thermal ALD of RuAl on Al-terminated RuAl(100) from RuF5, then Al(C2H5)3 (doses: 10 Pa for 2 s then 100 Pa for 10 s, with 5 s purges) was studied in a mean-field microkinetic model on r2SCAN+rVV10//rev-vdW-DF2 (worse than guessing on published processes) (remark: this model missed its lab check; saturation is unsure, as dense layers rebuild the surface; no growth of RuAl, with solid AlF3 favoured; that may be false, as this functional puts deposition too far uphill; the co-reactant alone keeps depositing its own metal), where its net areal density of Al atoms added per cycle at 200 °C equals 0.00 atoms/nm², its net areal density of Ru atoms added per cycle at 200 °C equals 0.00 atoms/nm², its net areal density of Al atoms added per cycle at 300 °C equals 0.00 atoms/nm² and its net areal density of Ru atoms added per cycle at 300 °C equals 0.00 atoms/nm².